First-principles data

Q: What does HSE give for triclinic vanadium tribromide (VBr$_{3}$) (P-1, #2)?
A: The calculated E$_{g}$ is 2.3 eV.

Task: estimate the r²SCAN result for hexagonal NaZnAs (P6$_{3}$/mmc, #194).
Answer: net spin moment 0.0 μB per atom

Q: What does r2SCAN+U+rVV10 give for monoclinic RbVWCl$_{6}$ (Cm, #8)?
A: The net spin moment is 0.0 μB per atom.

Task: estimate the r²SCAN result for rhombohedral bismuth cobaltate (BiCoO$_{3}$) (R3, #146).
Answer: heat of formation -1.2 eV atom⁻¹

Q: What does r2SCAN+rVV10 give for Cs3NbS4 (Pnma)?
A: The calculated E$_{g}$ is 2.9 eV.

Task: estimate the GGA-PBE result for Mn2SeS (R-3m).
Answer: net spin moment 0.0 μB per atom

Task: estimate the r2SCAN+U+rVV10 result for tetragonal Ca$_{2}$FeO$_{3}$Br (P4/nmm, #129).
Answer: calculated E$_{g}$ (direct) 2.85 eV

Task: estimate the r²SCAN result for MoCr2Si6 (C222).
Answer: net spin moment 0.0 μB per atom

Task: estimate the r²SCAN result for hexagonal RbPd$_{3}$Pb$_{2}$ (P6/mmm, #191).
Answer: net spin moment 0.0 μB per atom

Q: What does HSE give for skutterudite Co$_{2}$Ge$_{3}$Te$_{3}$ (R-3, #148)?
A: The calculated E$_{g}$ (direct) is 1.16 eV.
Experiment gives Co2Ge3Te3 (R-3) a band gap of 0.77 eV (n-type).

Q: What does r2SCAN+rVV10 give for triclinic BaBeSn$_{2}$S$_{6}$ (P1, #1)?
A: The calculated E$_{g}$ is 2.3 eV.

Task: estimate the HSE result for aurivilliusite (Hg$_{2}$OI).
Answer: calculated E$_{g}$ (direct) 1.79 eV

Task: estimate the r2SCAN+rVV10 result for orthorhombic K$_{2}$HgSn (Cmcm, #63).
Answer: average volume per atom 36 Å³ per atom

Q: What does r²SCAN give for tetragonal ordered Cd$_{0.25}$Zn$_{0.75}$Te (P-4m2, #115)?
A: The heat of formation is -0.6 eV atom⁻¹.

Task: estimate the GGA-PBE result for orthorhombic NiVSe (Pnma, #62) (non-spin-polarized).
Answer: heat of formation -0.1 eV atom⁻¹

Q: What does r2SCAN+U give for monoclinic Mn$_{7}$Al$_{2}$O$_{10}$ (C2, #5)?
A: The mass per unit volume is 4.00 g/cm3 and the energy relative to competing phases is 56 meV per atom.

Task: estimate the G0W0 with the Bethe-Salpeter equation (from r2SCAN) result for monoclinic CsGeH$_{3}$ (P2$_{1}$/m, #11).
Answer: energy of the lowest-lying direct excitonic state at the G₀W₀+BSE level 3.97 eV and calculated electron–hole binding energy counted in the optical gap E$_{opt}$ 0.69 eV

Task: estimate the an optimally tuned hybrid with spin-orbit coupling result for cubic strontium lutetium oxide (SrLu$_{2}$O$_{4}$) (Fd-3m, #227).
Answer: calculated E$_{g}$ 5.9 eV

Q: What does HSE give for hexagonal K$_{4}$Te$_{2}$(CO$_{3}$) (P-6m2, #187)?
A: The calculated E$_{g}$ (direct) is 2.08 eV.

Q: What does r2SCAN+rVV10 give for TlInSb2O8 (C2)?
A: The incompressibility is 153 GPa.

Q: What does r2SCAN+rVV10 give for tetragonal MgInGaTe$_{4}$ (I-4, #82)?
A: The average volume per atom is 34 Å³ per atom.

Q: What does r²SCAN give for cubic Ba$_{2}$TmPaO$_{6}$ (Fm-3m, #225)?
A: The average volume per atom is 17 Å³ per atom.

Task: estimate the r2SCAN+U result for orthorhombic scandium sesquioxide (Sc$_{2}$O$_{3}$) (Fddd, #70) (non-spin-polarized).
Answer: mass per unit volume 3.61 g/cm3
Measurements on Sc2O3 (cubic, Ia-3) find a density of 3.86 g/cm³ (293 K).

Task: estimate the r²SCAN result for Li4MnOCl4 (Cm).
Answer: mass per unit volume 2.53 g/cm3, energy relative to competing phases 40 meV per atom and cohesive energy per atom 3.75 eV atom⁻¹

Task: estimate the r²SCAN result for hexagonal Tl$_{3}$Mo$_{3}$Te$_{4}$ (P6$_{3}$/m, #176) (non-spin-polarized).
Answer: average volume per atom 30 Å³ per atom

Task: estimate the r²SCAN result for cubic RbF$_{3}$ (Pa-3, #205) (non-spin-polarized).
Answer: mass per unit volume 2.96 g/cm3 and cohesive energy per atom 2.40 eV atom⁻¹

Task: estimate the r²SCAN result for hexagonal LaC$_{6}$ (P6$_{3}$/mmc, #194).
Answer: heat of formation -0.1 eV atom⁻¹

Task: estimate the r²SCAN result for orthorhombic KCuTiSe$_{3}$ (Cmcm, #63).
Answer: mass per unit volume 4.70 g/cm3, energy relative to competing phases -23 meV per atom and cohesive energy per atom 3.97 eV atom⁻¹

Task: estimate the r²SCAN result for VBO4 (I-4).
Answer: mass per unit volume 2.49 g/cm3, energy relative to competing phases 10 meV per atom and cohesive energy per atom 6.19 eV atom⁻¹

Q: What does r²SCAN give for tetragonal WNi$_{4}$P$_{2}$ (P4$_{2}$/mnm, #136)?
A: The mass per unit volume is 10.10 g/cm3, the energy relative to competing phases is 97 meV per atom, the cohesive energy per atom is 5.12 eV atom⁻¹ and the D(E$_{F}$) is 0.36 per eV per atom.

Task: estimate the r2SCAN+U result for orthorhombic MnVF$_{4}$ (Cmmm, #65).
Answer: mass per unit volume 3.92 g/cm3

Task: estimate the r2SCAN+U result for BaMnCl5 (Pmmm).
Answer: heat of formation -1.9 eV atom⁻¹